Simulation summary

DFT (r2SCAN) predicts that GaSb in F-43m ([111] tensile deformation with full transverse and shear relaxation) has a transverse strain perpendicular to the loading direction and to [1-10] at 1% tensile strain of -0.2 %, a transverse strain perpendicular to the loading direction and to [1-10] at 2.5% tensile strain of -0.4 %, a transverse strain perpendicular to the loading direction and to [1-10] at 5% tensile strain of -0.7 %, a transverse strain perpendicular to the loading direction and to [1-10] at 7.5% tensile strain of -1.0 %, a transverse strain perpendicular to the loading direction and to [1-10] at 10% tensile strain of -1.2 % and a transverse strain perpendicular to the loading direction and to [1-10] at 12.5% tensile strain of -1.4 %.
r²SCAN-D4//ωB97X-D3(BJ) predicts that the vapor-phase abstraction reaction of (ethylcyclopentadienyl)dicarbonylrhodium with OH to Rh(cyclo[C(CH2CH2)CHCHCHCH])(CO)2 + H2O (remark: the same calculation in ωB97M-V missed its lab check on activation energies) has an activation enthalpy at 298 K relative to the separated reactants on the doublet surface of -33.1 kJ/mol.
DFT (r2SCAN) predicts that an O atom (bonded to 2 In and 2 Zn; 2.75 Å from the defect) at an O vacancy (charge 0; the missing O was bonded to 3 In and 2 Zn; nearest metals Zn at 1.6 Å, In at 1.9 Å, In at 2.4 Å, Zn at 2.4 Å and In at 2.7 Å) in amorphous ternary oxide containing indium and zinc in a mole ratio of 1 to 2 (remark: not checked against measurements; a learned potential made the glass; includes a lasting rearrangement of the glass; with the core hole its sign may differ) has an initial-state contribution to the O 1s binding energy shift from the average over O atoms in the defect-free film of 0.05 eV and a defect-induced initial-state shift in the O 1s binding energy of the same atom of 0.14 eV.
DFT (PBEsol) gives diffusion of manganese along the Σ3 (112)[1-10] symmetrical tilt grain boundary in body-centered cubic molybdenum (remark: the same calculation in r2SCAN missed its lab check) an E_seg relative to the most stable bulk Mo site (negative = bound) of -0.14 eV.